delta′-SrSiO3 (P21/c), H substituting for O (site 3 of 6), 1 in 24; GGA-PBEsol; energy of substitution: 6.7 eV
FeCoPt (P-6m2), (11-20) surface, 4.1 Å film; rev-vdW-DF2+SOC (remark: doubtful: it includes the strain energy of another functional's geometry); specific surface energy: 2.2 J m⁻²